First-principles data

crystal & symmetry & system & functional & result \\
\hline
La4AgCu3O4Se4 & P-42m & - & DFT-r2SCAN & heat of formation -2.21 eV/atom \\
Fe2Pt & P2/m & (001) surface, slab: large & RPBE & RPBE ΔE$_{ads}$(*O) 0.47 eV \\
Y2CoIn & Cmcm & - & DFT-r2SCAN & shear elastic modulus 35 GPa; elastic modulus (E) 87 GPa \\
strontium nitride fluoride (Sr$_{2}$NF) & R$\bar{3}$m & (10$\bar{1}$7) facet & DFT-r2SCAN & E$_{surf}$ 0.63 J/m² \\